Q: What does HSE06 give for MnFe2CoNi6 in P21/m (remark: doubtful: it includes the strain energy of another functional's geometry)?
A: The energy of mixing ΔE_mix (reference states: MnFe3Ni6 and MnCo3Ni6, both in space group P21/m) is -45.13 meV atom⁻¹.